Simulation summary

Calculations on defect complex of an oxygen vacancy and an added sulfur atom near the a-Al$_{2}$O$_{3}$/a-InGaZn$_{4}$O$_{7}$ heterointerface (in the amorphous Al$_{2}$O$_{3}$, 0.2 Å away from interface 1) with HSE06 (remark: one site in one model; includes a wider rearrangement of the stack; this method missed its lab check) yield a transition level above valence band of amorphous InGaZn4O7 (+4/+2) of 1.14 eV.

Calculations on defect complex of an oxygen vacancy and an added hydrogen atom near the a-HfO$_{2}$/a-InGaZn$_{4}$O$_{7}$ heterointerface (in the amorphous InGaZn$_{4}$O$_{7}$, 0.9 Å away from interface 2) with r²SCAN (remark: one site in one model; one charge is only metastable; the glass itself may hold the carrier; the passivant doesn't stay bonded at the defect; a nearby site is lower; a lower state of another sort isn't counted; includes a wider rearrangement of the stack; the same calculation in HSE06 missed its lab check) yield a transition level above valence band of amorphous InGaZn4O7 (+2/+1) of 1.84 eV.